First-principles data

dissociation of [Zn(C$_3$H$_3$O$_4$)(H$_2$O)$_5$]⁺ into [Zn(C$_3$H$_2$O$_4$)(H$_2$O)$_4$], H$_2$O and H⁺ in water, ligand, in any protonation state: malonate
functional: ωB97M-V/SMD//B3LYP-D4 with 12 explicit outer waters plus a DLPNO-CCSD(T) correction found without them
remark: the same calculation in ωB97M-V/SMD missed its lab check; the method's mean absolute error on like measurements is 1.9 log units
acid dissociation exponent at 25 °C: -0.6

cluster of 3 Au atoms on Ir(111), lowest flat-lying form
functional: r²SCAN+rVV10
shortest Au-Au internuclear distance in the cluster: 2.72 Å
shortest bond length to surface Ir: 2.69 Å
Bader net charge on the supported cluster (positive = electron-deficient): -0.25 e
total Hirshfeld spin moment of the cluster: 0.0 Bohr magnetons
cluster/support interaction energy with the isolated cluster kept at its adsorbed geometry (positive for attraction): 7.19 eV

CHF3 adsorbed on bare Ge(100), with buckled dimers (p(2×2)), coverage 0.78 per nm², intact
functional: HSE06-D3//r²SCAN+rVV10
remark: the same calculation in r2SCAN+rVV10 missed its lab check
adsorption energy E$_{ads}$ (negative = exothermic): -0.23 eV

isolated neutral N–Br atom pair, lowest electronic state found, relative to the separate atoms
functional: scalar-relativistic ωB97M-V
remark: not checked against measurements
interaction energy at a separation of 0.4 Å: 991.4 eV
interaction energy at a separation of 0.45 Å: 713.6 eV
interaction energy at a separation of 0.5 Å: 526.0 eV
interaction energy at a separation of 0.6 Å: 305.6 eV
interaction energy at a separation of 0.7 Å: 187.1 eV
interaction energy at a separation of 0.8 Å: 113.8 eV

gas-phase dissociative ionization e⁻ + ZnMe(SiH3) → Zn(SiH3)⁺ + CH3 + 2 e⁻
functional: ωB97M-V//ωB97X-D3(BJ)
remark: not checked against measurements
thermochemical threshold at 0 K: 9.85 eV

amorphous Si3N4 with 4.3 NH2 and 4.3 NH per nm², reaction N-H* + HfCp(NMe2)3 → N-Hf(C5H5)(NMe2)2* + HNMe2 (HfCp(NMe2)3 = (cyclopentadienyl)tris(dimethylamido)hafnium) at a full inhibitor layer of butylamine (bound by BuNH2 → C4H11N*; 1.7 per nm²), 1.16 nm² cell
functional: optB88-vdW//r²SCAN+rVV10
remark: not checked against measurements; an unconfirmed saddle; its edge-sharing tetrahedra may be unusually reactive; one patch of a glass that a learned potential made; the slab has a lower form
transition-state level, with the zero of energy at the separated reactants: -0.15 eV
activation energy from the adsorbed state: 1.19 eV
shift of the transition-state energy by the inhibitor, inhibited less uninhibited surface, each at its best site: 0.46 eV

antipolar o-Hf$_{0.5}$Zr$_{0.5}$O$_2$ (Pbca) containing 6.25% Y and 3.12% Ti on a cation basis plus compensating V_O on 1.56% of the O sublattice, stress-free, one quasi-random Zr15Hf14Y2TiO63 cell
functional: DFT (PBEsol)
remark: not checked against measurements
min(a$_{pc}$, b$_{pc}$, c$_{pc}$): 5.032 Å
intermediate axis length of the pseudocubic unit cell: 5.062 Å
longest edge of the pseudocubic cell: 5.241 Å

polar o-Hf$_{0.5}$Zr$_{0.5}$O$_2$ with 6.25% of the cations replaced by Al and 1.56% of the O sites left vacant as compensation, (111) film at -1% biaxial strain, one quasi-random Hf15Zr15Al2O63 cell, uniform polarization reversal through the tetragonal structure
functional: r²SCAN+rVV10
remark: the tetragonal structure is distorted
saddle-point volume per cation site: 33.40 Å^3
calculated energy gap (at the transition state): 3.99 eV

gas-phase dissociative electron attachment e⁻ + SnMe3Et → SnMe2Et⁻ + CH3
functional: ωB97M-V//ωB97X-D3(BJ)
remark: not checked against measurements
thermochemical threshold at 0 K: 1.41 eV

amorphous oxide with a metal composition of In:Ga:Zn = 2:2:1, Zn atom (bonded to 4 O; 3.35 Å from the defect) at interstitial H (charge +1; as a hydroxyl; nearest metals Zn at 2.5 Å, Zn at 2.6 Å, Ga at 2.7 Å, In at 2.7 Å and In at 2.9 Å)
functional: LAK on r²SCAN geometries
remark: such values missed their lab check; a learned potential made the glass
electric quadrupole interaction constant C_Q(⁶⁷Zn): -19.7 MHz

gaseous CoCp(NH3), name: ammine(cyclopentadienyl)cobalt
functional: binary-encounter-Bethe (BEB) theory on Hartree-Fock orbitals with an ωB97M-V threshold
remark: not checked against measurements; Hartree-Fock's electronic state may differ from DFT's
σ$_{ion}$ (total, electron impact, 8 eV): 0.708 Å²
σ$_{ion}$ (total, electron impact, 10 eV): 1.69 Å²
σ$_{ion}$ (total, electron impact, 12 eV): 2.77 Å²
σ$_{ion}$ (total, electron impact, 15 eV): 4.20 Å²
σ$_{ion}$ (total, electron impact, 20 eV): 7.09 Å²
σ$_{ion}$ (total, electron impact, 30 eV): 11.7 Å²

C (Fd-3m, no. 227), Shockley partial of 90° character, Burgers vector 1/6⟨112⟩, line along ⟨110⟩, glide plane (111), core structure: glide set, with the double-period reconstruction, dipole array with cores 12 Å apart
functional: DFT (r2SCAN)
remark: the same calculation in HSE06 missed its lab check
HOMO position above bulk E$_v$, bulk bandgap 4.38 eV: 0.01 eV
energy of the lowest empty state with respect to the top of the bulk valence band, at a bulk energy gap of 4.38 eV: 3.88 eV

freestanding (101)-oriented HfO$_2$ thin film 8 cation layers thick, cut from the ferroelectric orthorhombic Pca2_1 phase, polar axis c, with 1 × (O replaced by 2 Cl) on each face per 36 Å² cell, faces named by its polarization as cut
functional: r²SCAN+rVV10
remark: not checked against measurements; the film left that phase as it relaxed, and what it became depends on the search
distance between cation planes 1 and 2, counting from the positively polarised side: 1.510 Å
distance between cation planes 2 and 3, counting from the positively polarised side: 2.078 Å
distance between cation planes 3 and 4, counting from the positively polarised side: 1.569 Å
distance between cation planes 4 and 5, counting from the positively polarised side: 2.050 Å
distance between cation planes 5 and 6, counting from the positively polarised side: 1.569 Å
distance between cation planes 6 and 7, counting from the positively polarised side: 2.077 Å

the gas-phase reaction BiPhCl2 → BiCl2 + Ph
functional: a collision-limit estimate on ωB97M-V//PBE0-D3(BJ)
remark: not checked against measurements
upper bound on log10(k∞/s⁻¹) at 200 °C: -7.8
upper bound on log10(k∞/s⁻¹) at 300 °C: -3.1
upper bound on log10(k∞/s⁻¹) at 400 °C: 0.2

Re-substituted 2H-MoSe$_2$ (P63/mmc, 3.12% of Mo replaced, N_Re = 5.0×10²⁰ cm⁻³), bulk layered crystal, periodic array of neutral dopants, at the undoped r2SCAN+rVV10 lattice, no spin-orbit coupling
functional: LAK on r²SCAN+rVV10 geometries
remark: not checked against measurements
ε$_F$ − ε$_c$ for rigid undoped-host bands at matched electron concentration: 0.109 eV
rigid-band DOS at E$_F$ of the host at the same n-type carrier concentration: 7.3e+21 per eV per cm³

acetylacetone (Hacac) adsorbed on the Cu(111) surface, Hacac: acetylacetone (enol)
functional: RPBE//rev-vdW-DF2
remark: the same calculation in rev-vdW-DF2 missed its lab check
E$_{ads}$ (negative if bound): 0.42 eV
formation energy taking CH$_4$(g), H$_2$O(g) and H$_2$(g) as reference states: 6.54 eV

the Si vacancy on Si-terminated C40 TaSi2(10-11), top atoms shifted to the lowest form found in the cut's own cell
functional: r²SCAN + transition-state theory with r²SCAN vibrations
remark: this method missed its lab check on pure metals' adatoms; its lowest form is 2 × Si vacancy plus Si adatom; a lower path may exist
log10[D$_d$ (cm²/s)] across [010] at T = 300 °C: -13.5
log10 of the surface-layer thickness–diffusivity product for mass transport (δD, cm^3 s^-1), 100 °C, across [010], at exact stoichiometry: -33.9
log10 of the surface-layer thickness–diffusivity product for mass transport (δD, cm^3 s^-1), 300 °C, across [010], at exact stoichiometry: -25.6
log10 of the surface-layer thickness–diffusivity product for mass transport (δD, cm^3 s^-1), 400 °C, across [010], at exact stoichiometry: -23.3

amorphous SiO2 with 4.1 OH per nm², reaction O-H* + SiMe3(OEt) → O-SiMe3* + EtOH (first ligand exchange), 1.45 nm² cell
functional: ωB97M-V//r²SCAN+rVV10
remark: r2SCAN+rVV10 missed its lab check on barriers; one patch of a glass that a learned potential made
activation barrier relative to the adsorbed state: 1.27 eV
ΔE‡ measured from the infinitely separated reactants: 0.23 eV
barrier for the back reaction of the adsorbed products: 1.39 eV

(0001)-oriented α-Al$_2$O$_3$ with a hydroxylated surface, 15.3 bridge-bonded OH per nm², reaction O-H* + Al(OiPr)3 → O-Al(OiPr)2* + iPrOH (first ligand exchange), 1.37 nm² cell
functional: transition-state theory on rev-vdW-DF2//r²SCAN+rVV10
remark: r2SCAN+rVV10 missed its lab check on barriers; the products lie above the transition state
log10(k/s⁻¹) from the adsorbed state at 100 °C: 10.4
log10(k/s⁻¹) from the adsorbed state at 200 °C: 10.9
log10(k/s⁻¹) from the adsorbed state at 300 °C: 11.2
log10(k/s⁻¹) from the adsorbed state at 400 °C: 11.5

transition state for HfI$_4$ + Si(NH$_2$)(OSiH$_3$)$_3$ → Hf(NH$_2$)I$_3$ + SiI(OSiH$_3$)$_3$ in the gas phase, singlet path; second reactant: a molecular model of an amino group on oxide; surface modeled: silicon oxynitride
functional: ωB97X-D3(BJ)
remark: another of the model's groups binds in the highest saddle, which may lie too low
distance between the Hf and I atoms of the bond being broken: 4.14 Å
Mayer bond order of the breaking Hf–I bond: 0.10
distance between the Si and N atoms of the bond being broken: 1.75 Å
Mayer bond order of the breaking Si–N bond: 1.06
distance between the Hf and N atoms of the bond being made: 2.32 Å
forming-bond Hf-N Mayer BO: 0.55

amorphous indium gallium zinc oxide (In:Ga:Zn = 1:2:1 in atomic ratio) with interstitial hydrogen, mean over samples
functional: r²SCAN + transition-state theory
remark: a learned potential made the glass; the activation energy is too high, to judge by measurements
log10 D$_{eff}$ [cm²/s] (T = 100 °C, E$_F$ = CBM, trapping at q = -1): -19.0
log10 D$_{eff}$ [cm²/s] (T = 200 °C, E$_F$ = CBM, trapping at q = -1): -15.3
log10 D$_{eff}$ [cm²/s] (T = 300 °C, E$_F$ = CBM, trapping at q = -1): -12.9
log10 D$_{eff}$ [cm²/s] (T = 400 °C, E$_F$ = CBM, trapping at q = -1): -11.2

Mo (Im-3m, no. 229), in tension along [221], other stresses relaxed
functional: DFT (r2SCAN)
remark: not checked against measurements; approximate; only a few wavevectors were tested
true stress at the onset of the first instability (soft phonon mode): 32.5 GPa
engineering strain at which the crystal first becomes unstable in tension: 21.1 %

adsorbed COOH on Si-terminated Mo$_3$Si(110)
functional: r²SCAN+rVV10//rev-vdW-DF2
remark: the same calculation in rev-vdW-DF2 missed its lab check
formation energy taking H$_2$O(g), CH$_4$(g) and H$_2$(g) as reference states: 1.64 eV

hydroxylated rutile-phase SnO$_2$(110) bearing 4.7 terminal and 4.7 bridging OH groups per nm², reaction O-H* + InCl3 → O-InCl2* + HCl (first ligand exchange), 1.29 nm² cell
functional: transition-state theory on RPBE//r²SCAN+rVV10
remark: r2SCAN+rVV10 missed its lab check on barriers; other bonds change too; sensitive to the slab's thickness; the products lie above the transition state
log10 r (r in s⁻¹ per free site), from the gas phase at 1 Torr and 300 °C: -4.3
log10 r (r in s⁻¹ per free site), from the gas phase at 1 Torr and 400 °C: -3.6
log10(k/s⁻¹) from the adsorbed state at 100 °C: 0.6
log10(k/s⁻¹) from the adsorbed state at 200 °C: 3.2
log10(k/s⁻¹) from the adsorbed state at 300 °C: 4.8
log10(k/s⁻¹) from the adsorbed state at 400 °C: 5.9